compound, system, functional, remark, E_ads of the molecule (negative = bound) [eV]
"methyl-modified amorphous SiO2 (SiOCH surrogate, 2.8 Si-CH3 and 1.4 OH groups/nm²) with O-H* converted to O-MoF5* by MoF6 through HF elimination", "H2 adsorbed, 1.45 nm² cell", optB88-vdW//r2SCAN+rVV10, not checked against measurements; one patch of a glass that a learned potential made; the slab may have a lower form, -0.15